Computed values

According to DFT-PBEsol, the band of the Mo-O stretch of O bonded to Hf and Mo (the higher in wavenumber of 2 such; one mode per cell) at the reacting site after the step MoO2Cl2 → MoO2Cl* + Cl* on bare monoclinic HfO2(-111) (1.3 nm² cell) (remark: not checked against measurements; the product may have lower forms) has an out-of-plane IR intensity per cell of 8.4 km/mol.